First-principles data

formula  symmetry  functional  remark  energy of mixing from TiNb2Al9 and TiTa2Al9 in the C2/m structure [meV/atom]
Al9NbTaTi  Cm  r2SCAN+rVV10  doubtful: it includes the strain energy of another functional's geometry  -0.333